* monoclinic MgBi$_4$O$_9$ (space group P2/c): HSE calculated direct gap E$_g$^dir 2.56 eV
* triclinic Ti$_3$BaO$_7$ (space group P$\bar{1}$): r²SCAN average volume per atom 12.6 Å3/atom
* orthorhombic GaZr$_2$Si$_3$ (space group Pmma): r²SCAN net magnetization 0.00 Bohr magnetons per atom
* monoclinic SnAl$_2$BeN$_4$(110) surface (space group Pc): r²SCAN (remark: may be polar) E$_{surf}$ 2.07 J/m^2
* tetragonal NiMo$_4$Ge$_3$(211) surface (space group I4/mcm), spin-unpolarized: r²SCAN E$_{surf}$ 1.97 J/m^2
* tetragonal Nb$_4$BaO$_3$N$_2$ (space group I4/mmm): r²SCAN net magnetization 0.00 Bohr magnetons per atom
* NaCl-type SrO: DD-r2SCANH with spin-orbit coupling calculated bandgap energy 6.11 eV [expt.: band gap 5.8 eV]
* orthorhombic SnGe$_2$ (space group Pmma): r²SCAN incompressibility 58 GPa